formula, symmetry, functional, remark, enthalpy of formation [eV/atom]
RuBiK2O6, #225, SCAN, doubtful: it includes the strain energy of another functional's geometry, -1.25
Zn2AgNiSr, #63, MACE-MPA-0 (machine-learned potential), -, -0.18